DFT results

When a 5-layer stack of WSe2 in AbA BcB AbA BaB CbC stacking (sites lettered from the bottom, anions in capitals) is calculated with HSE06-D3(BJ) on r2SCAN+rVV10 geometries (remark: not checked against measurements), the potential step ΔV (upper minus lower vacuum) is 45.7 mV and the P_2D (out of plane, positive upward) is 0.405 pC/m.